Formula & Symmetry & System & Theory & Result \\
\hline
YZnPO & R$\bar{3}$m, no. 166 & -1.6% (10$\bar{1}$0) biaxial strain & DFT-PBEsol & out-of-plane strain normal to (10$\bar{1}$0) 1.112 % \\
magnesium plumbide & Fm$\bar{3}$m, no. 225 & - & DFT (LDA) & lowest ω$_{opt}$(Γ) (< 0 if imaginary) 178.4 cm-1 \\